Calculated properties

formula	space group	system	method	remark	result
amorphous In-Ga-Zn oxide (In:Ga:Zn = 4:2:3)	-	O atom (neighbours In at 2.16 Å (which has 5 O), In at 2.27 Å (5 O), In at 2.29 Å (6 O), In at 2.38 Å (6 O); 2.02 Å from the defect) at an O vacancy (charge +2; the missing O was bonded to 3 In and 1 Ga; nearest metals In at 2.0 Å, In at 2.4 Å, In at 2.7 Å, Ga at 2.9 Å and In at 3.2 Å)	r2SCAN ΔSCF	not checked against measurements; a learned potential made the glass; without the cell's charged background, about 0.2 eV higher per unit of positive charge	XPS chemical shift ΔE_b of the O 1s level relative to its mean in the defect-free film 0.05 eV
CdTe	F-43m	tensile loading in the [100] direction, uniaxial stress state	GGA-PBEsol	-	Cauchy stress at 30% tensile strain 10.4 GPa
TiN (100), bare	-	reaction Mo(NtBu)2(NMe2)2 → Mo(NtBu)2(NMe2)* + NMe2* (Mo(NtBu)2(NMe2)2 = bis(tert-butylimido)bis(dimethylamido)molybdenum) at a full inhibitor layer of bis(dimethylamino)dimethylsilane (bound by SiMe2(NMe2)2 → SiC4H12N* + C2H6N*; 1.1 per nm²), 1.78 nm² surface unit cell	r2SCAN+rVV10	-	Mo–N distance between the reacting atoms in the transition state 2.90 Å; N–Ti distance between the reacting atoms in the transition state 2.22 Å
In-Ga-Zn oxide (amorphous, 1:3:6 metal atomic ratio)	-	O atom (neighbours Ga at 1.85 Å (which has 4 O), Ga at 1.85 Å (4 O), Zn at 2.02 Å (3 O); 3.46 Å from the defect) at an O vacancy (charge 0; the missing O was bonded to 1 Ga and 2 Zn; nearest metals Ga at 1.5 Å, Zn at 1.6 Å, Zn at 2.6 Å, Ga at 2.9 Å and Zn at 3.7 Å), broadening of 1 eV, energy axis shifted so the ZnO peak matches experiment	r2SCAN with half a core hole	not checked against measurements; a learned potential made the glass; includes a lasting rearrangement of the glass	oxygen K-edge photoabsorption cross section at peak 1 of 3 0.73 Mb; absolute height of the 2nd of 3 peaks in the oxygen K-edge absorption spectrum 1.36 Mb; photoabsorption cross-section σ at the 3rd of 3 O K-edge peaks 0.46 Mb
full-Heusler LiRhGa2	-	(110) surface orientation, [1-10] transport direction, no grain boundaries, purely diffuse surface scattering	r2SCAN + a Boltzmann size-effect model	not checked against measurements; its bulk resistivity comes from a calculation that missed its lab check	thin-film resistivity at 295 K and 5 nm thickness 22.2 μΩ-cm; thin-film resistivity at 295 K and 10 nm thickness 19.4 μΩ-cm; thin-film resistivity at 295 K and 20 nm thickness 17.9 μΩ-cm
stack of two α-In2Se3-type Ga2S3 quintuple layers in the AcBbA BcCaB configuration with their tetrahedrally coordinated sides toward the van der Waals gap	-	stacking written from the bottom layer up, anion sites capitalized	HSE06 on r2SCAN+rVV10 geometries	not checked against measurements	calculated energy gap 2.6 eV
gas-phase ion-pair formation e⁻ + WO2H(OiPr) → WO2(OiPr)⁺ + H⁻ + e⁻	-	-	PBE0-D3(BJ)//ωB97X-D3(BJ)	not checked against measurements	thermodynamic threshold (T = 0 K) 11.28 eV
diamond cubic Si	Fd-3m	B in an interstitial position (B_i), lowest-energy structure taken separately for each charge	HSE06	-	defect level E(+1/-1) − E_v, hydrostatic strain with ΔV/V₀ = -1.5% 0.899 eV; defect level E(+1/-1) − E_v, hydrostatic strain with ΔV/V₀ = +1.5% 0.860 eV; thermodynamic transition level +1/-1 above the valence band edge for -2% biaxial strain on (001), in the most stable defect orientation 0.782 eV; thermodynamic transition level +1/-1 above the valence band edge for +2% biaxial strain on (001), in the most stable defect orientation 0.643 eV; CTL (+1/-1) from the valence band edge at -1% strain, [110] uniaxial loading, most favourable orientation 0.779 eV; CTL (+1/-1) from the valence band edge at +1% strain, [110] uniaxial loading, most favourable orientation 0.784 eV